We ran LDA on tetragonal Cu$_{3}$AsSe$_{4}$ (I$\bar{4}$2m) and found that its average DOS within approximately ±0.4 eV of the Fermi level is 0.395 states/eV per atom.
When the Ge$_{\mathrm{Al}}$ defect (site 2 of 2) in tetragonal Ti$_{12}$NiAl$_{3}$ intermetallic (P4/mmm) (1 in every 6 substituted) is calculated with r²SCAN, the lattice constant a is 4.000 angstrom, the unit-cell edge length c is 16.06 angstrom, the average bond length at the dopant site (12 nearest neighbors) is 2.834 angstrom and the relative change in volume per atom is -0.531 %.
We ran HISS on the (10-10) surface of RhGe4 (P3121) (3.6 Å film) and found that its workfunction is 4.8 eV.
When TiAuAl (F-43m) is calculated with PET-OMAD-S (machine-learned potential), the Hill shear modulus is 64.84 GPa, the VRH Young's modulus is 167.4 GPa, the C$_{11}$ is 198.4 GPa, the C$_{12}$ is 101.2 GPa, the C$_{44}$ is 78.64 GPa and the ν$_{VRH}$ is 0.291.
We ran HSE03 on trigonal CdI$_{2}$ (cadmium iodide) (P$\bar{3}$m1) and found that its calculated band gap is 3.1 eV. Experimentally, CdI2 (phase not stated) has a band gap of 3.1 eV (bulk).
When the (010) surface of MnAl2 (Fddd) (3.9 Å film) is calculated with LDA (remark: doubtful: it includes the strain energy of another functional's geometry), the specific surface energy is 2.5 J/m².
We ran r²SCAN on the neutral O$_{\mathrm{i}}$ defect in tetragonal HfIrRh$_{2}$ intermetallic (P4/mmm) (32 atoms per supercell) and found that its average DOS within approximately ±0.4 eV of the Fermi level is 0.713 states/eV per atom.
We ran HSE on a (11$\bar{2}$0) slab of monoclinic PtPd$_{2}$Au intermetallic (C2/m) (8.3 Å thick film) (remark: doubtful: it includes the strain energy of another functional's geometry) and found that its specific surface energy is 1.5 J/m².
We ran GGA-PBEsol on the (010) surface of Rb2LiAs (Cmcm) (12.3 Å film) and found that its specific surface energy is 0.5 J/m².
We ran r²SCAN on a (110) slab of orthorhombic BaVS$_{3}$ (barium vanadium sulfide) (C222$_{1}$) (22.9 Å thick film) and found that its conduction band minimum below the vacuum level is 3.4 eV.
When a (110) slab of monoclinic Ba$_{2}$Ca$_{3}$Ag$_{2}$ intermetallic (C2/m) (8.4 Å thick film) is calculated with r²SCAN, the workfunction is 2.5 eV.
We ran r²SCAN on monoclinic ordered NbRhAs$_{0.25}$P$_{0.75}$ (Pm) and found that its E$_{f}$ is -0.9 eV atom⁻¹.
We ran HSE on the P$_{\mathrm{C}}$ defect (next to 3 Nb and 1 Si) in trigonal Nb$_{2}$ZrSi$_{2}$C$_{5}$ (P3m1) (1 in every 20 substituted) and found that its average DOS within approximately ±0.4 eV of the Fermi level is 0.181 states/eV per atom.
We ran BEEF-vdW on cubic AgS$_{2}$ (silver sulfide) (Pa$\bar{3}$) and found that its calculated band gap is 0.0 eV.
We ran r²SCAN+D4 on the neutral As$_{\mathrm{P}}$ defect in tetragonal Ga$_{4}$NPAs$_{2}$ (P$\bar{4}$m2) (32 atoms per supercell, pure elements as reference) and found that its defect formation energy is 0.3 eV.
When a (010) slab of orthorhombic La$_{2}$CoPtGe$_{4}$ (lanthanum cobalt platinum germanide) (Amm2) (10.7 Å thick film) is calculated with GGA-PBEsol, the specific surface energy is 1.4 J/m².
When monoclinic Co$_{2}$PdNiGe$_{8}$ (cobalt palladium nickel germanide) (C2) is calculated with PET-OMat-S (machine-learned potential), the Hill shear modulus is 44.95 GPa, the VRH Young's modulus is 119.5 GPa, the maximum phonon frequency at Γ (simulation cell) is 256.8 cm⁻¹, the mixing energy relative to Co$_{3}$NiGe$_{8}$ and Pd$_{3}$NiGe$_{8}$ in the C2 structure is 13.69 meV per atom, the ν$_{VRH}$ is 0.329 and the aggregate compressional wave velocity V$_{P}$ is 4.790 km/s.
When the (001) surface of YbAu3 (Pmmn) (15.6 Å film) is calculated with r²SCAN (remark: doubtful), the average DOS within approximately ±0.2 eV of the Fermi level is 0.258 states/eV per atom.
When a (110) slab of tetragonal Ti$_{4}$Ga$_{5}$Sn intermetallic (P4/m) (4.5 Å thick film) is calculated with HSEsol, the workfunction is 3.7 eV.
When a (100) slab of tetragonal BaFeP (barium iron phosphide) (P4/nmm) (13.3 Å thick film) is calculated with r²SCAN, the workfunction is 2.6 eV.
We ran HSE on the (010) surface of CsCl2 (C2/m) (9.4 Å film) and found that its calculated band gap is 2.8 eV.
When the neutral Ti$_{\mathrm{Be}}$ defect in CsCl-type TiBe (64 atoms per supercell) is calculated with GGA-PBEsol (remark: doubtful: the moment doesn't fit the electron count, so bands are partly filled on this k-mesh), the total spin magnetic moment of the cell is 1.147 μ_B and the largest single-site spin moment (m$_{max}$) is 0.520 μ_B.
We ran rev-vdW-DF2 on a 2D sheet of trigonal Li$_{2}$H$_{6}$PtO$_{6}$ (P$\bar{3}$) (2-layer-thick film) and found that its ionisation energy is 4.6 eV.
We ran r²SCAN+rVV10 on the neutral Co$_{\mathrm{Pt}}$ defect in tetragonal TiCo$_{2}$Pt intermetallic (P4/mmm) (32 atoms per supercell, pure elements as reference) (remark: doubtful: the cells may be in different spin or electronic states, so their differences needn't come from the stated change) and found that its defect formation energy is -0.8 eV.